Simulation summary

crystal & symmetry & theory & remark & result \\
\hline
orthorhombic CuNbO3 & #63 & HSE06 & - & HSE06 Fermi surface complexity factor for electrons 2.6; smallest principal electron effective mass (HSE06) 0.32 m0; maximum eigenvalue of the electron effective mass tensor at the HSE06 level 8.44 m0; smallest HSE06-calculated vertical energy difference between the electron band and the next band near the CB edge 0.16 eV; assured electron Fermi-surface complexity factor Nv*K* at the HSE06 level 2.6; assured electron density-of-states effective mass (HSE06) 0.98 m0 \\
Sr3Zr2O7 & I4/mmm & HSE06 & - & HSE06 Fermi surface complexity factor for electrons 2.7; smallest principal electron effective mass (HSE06) 0.36 m0; maximum eigenvalue of the electron effective mass tensor at the HSE06 level 36.39 m0; smallest HSE06-calculated vertical energy difference between the electron band and the next band near the CB edge 0.17 eV; assured electron Fermi-surface complexity factor Nv*K* at the HSE06 level 2.7; assured electron density-of-states effective mass (HSE06) 1.04 m0 \\
tetragonal SrMoO4 & - & HSE06 & - & HSE06 Fermi surface complexity factor for electrons 1.1; smallest principal electron effective mass (HSE06) 2.01 m0; maximum eigenvalue of the electron effective mass tensor at the HSE06 level 5.93 m0; smallest HSE06-calculated vertical energy difference between the electron band and the next band near the CB edge 0.14 eV; assured electron Fermi-surface complexity factor Nv*K* at the HSE06 level 1.1; assured electron density-of-states effective mass (HSE06) 2.73 m0 \\
rhombohedral Sc3GaO6 & #148 & HSE06 & - & HSE06 Fermi surface complexity factor for electrons 2.3; smallest principal electron effective mass (HSE06) 2.76 m0; maximum eigenvalue of the electron effective mass tensor at the HSE06 level 3.13 m0; smallest HSE06-calculated vertical energy difference between the electron band and the next band near the CB edge 0.15 eV; assured electron Fermi-surface complexity factor Nv*K* at the HSE06 level 2.3; assured electron density-of-states effective mass (HSE06) 4.26 m0 \\
orthorhombic BaZn2O3 & #71 & HSE06 & - & HSE06 Fermi surface complexity factor for electrons 1; smallest principal electron effective mass (HSE06) 0.31 m0; maximum eigenvalue of the electron effective mass tensor at the HSE06 level 0.38 m0; smallest HSE06-calculated vertical energy difference between the electron band and the next band near the CB edge 2.08 eV; assured electron Fermi-surface complexity factor Nv*K* at the HSE06 level 1; assured electron density-of-states effective mass (HSE06) 0.33 m0 \\
tetragonal MgZrN2 & #141 & HSE06 & - & HSE06 Fermi surface complexity factor for electrons 1.5; smallest principal electron effective mass (HSE06) 0.20 m0; maximum eigenvalue of the electron effective mass tensor at the HSE06 level 1.39 m0; smallest HSE06-calculated vertical energy difference between the electron band and the next band near the CB edge 2.11 eV; assured electron Fermi-surface complexity factor Nv*K* at the HSE06 level 1.5; assured electron density-of-states effective mass (HSE06) 0.38 m0 \\
A-type Pr2O3 & #164 & HSE06 & without spin-orbit coupling & HSE06 Fermi surface complexity factor for electrons 1.9; smallest principal electron effective mass (HSE06) 0.77 m0; maximum eigenvalue of the electron effective mass tensor at the HSE06 level 0.94 m0; smallest HSE06-calculated vertical energy difference between the electron band and the next band near the CB edge 1.42 eV; assured electron Fermi-surface complexity factor Nv*K* at the HSE06 level 1.9; assured electron density-of-states effective mass (HSE06) 1.24 m0 \\
orthorhombic Zr3O3N2 & #63 & HSE06 & - & HSE06 Fermi surface complexity factor for electrons 2.1; smallest principal electron effective mass (HSE06) 0.39 m0; maximum eigenvalue of the electron effective mass tensor at the HSE06 level 3.64 m0; smallest HSE06-calculated vertical energy difference between the electron band and the next band near the CB edge 0.00 eV; assured electron Fermi-surface complexity factor Nv*K* at the HSE06 level 2.1; assured electron density-of-states effective mass (HSE06) 1.57 m0 \\
PbTi3O7 & P21/m & HSE06 & - & HSE06 Fermi surface complexity factor for electrons 1.9; smallest principal electron effective mass (HSE06) 1.27 m0; smallest HSE06-calculated vertical energy difference between the electron band and the next band near the CB edge 0.01 eV; assured electron Fermi-surface complexity factor Nv*K* at the HSE06 level 1.9; assured electron density-of-states effective mass (HSE06) 4.10 m0; minimum direct CB1–CB2 splitting near the CBM (HSE06, up to 5 eV) 0.01 eV \\
tetragonal CaCdO2 & #123 & HSE06 & - & HSE06 Fermi surface complexity factor for electrons 1; smallest principal electron effective mass (HSE06) 0.23 m0; maximum eigenvalue of the electron effective mass tensor at the HSE06 level 0.23 m0; assured electron Fermi-surface complexity factor Nv*K* at the HSE06 level 1; assured electron density-of-states effective mass (HSE06) 0.23 m0; minimum direct CB1–CB2 splitting near the CBM (HSE06, up to 5 eV) 3.95 eV \\
tetragonal Ba3Lu2O6 & #139 & HSE06 & - & HSE06 Fermi surface complexity factor for electrons 2.5; smallest principal electron effective mass (HSE06) 0.75 m0; smallest HSE06-calculated vertical energy difference between the electron band and the next band near the CB edge 2.11 eV; assured electron Fermi-surface complexity factor Nv*K* at the HSE06 level 2.5; assured electron density-of-states effective mass (HSE06) 2.08 m0; minimum direct CB1–CB2 splitting near the CBM (HSE06, up to 5 eV) 2.11 eV \\
Mg6TiO8 & Fm-3m & HSE06 & - & HSE06 Fermi surface complexity factor for electrons 6.2; smallest principal electron effective mass (HSE06) 3.97 m0; maximum eigenvalue of the electron effective mass tensor at the HSE06 level 3.97 m0; smallest HSE06-calculated vertical energy difference between the electron band and the next band near the CB edge 0.00 eV; assured electron Fermi-surface complexity factor Nv*K* at the HSE06 level 3.9; assured electron density-of-states effective mass (HSE06) 8.13 m0 \\
rhombohedral TlAsO3 & #148 & HSE06 & - & HSE06 Fermi surface complexity factor for electrons 4.8; smallest principal electron effective mass (HSE06) 0.86 m0; maximum eigenvalue of the electron effective mass tensor at the HSE06 level 0.90 m0; smallest HSE06-calculated vertical energy difference between the electron band and the next band near the CB edge 0.68 eV; assured electron Fermi-surface complexity factor Nv*K* at the HSE06 level 1; assured electron density-of-states effective mass (HSE06) 0.46 m0 \\
rhombohedral Zn2Al2O5 & #160 & HSE06 & - & HSE06 Fermi surface complexity factor for electrons 1; smallest principal electron effective mass (HSE06) 0.35 m0; maximum eigenvalue of the electron effective mass tensor at the HSE06 level 0.36 m0; smallest HSE06-calculated vertical energy difference between the electron band and the next band near the CB edge 1.72 eV; assured electron Fermi-surface complexity factor Nv*K* at the HSE06 level 1; assured electron density-of-states effective mass (HSE06) 0.35 m0 \\
In6WO12 & R-3 & HSE06 & - & HSE06 Fermi surface complexity factor for electrons 1; smallest principal electron effective mass (HSE06) 0.28 m0; maximum eigenvalue of the electron effective mass tensor at the HSE06 level 0.30 m0; smallest HSE06-calculated vertical energy difference between the electron band and the next band near the CB edge 0.85 eV; assured electron Fermi-surface complexity factor Nv*K* at the HSE06 level 1; assured electron density-of-states effective mass (HSE06) 0.28 m0 \\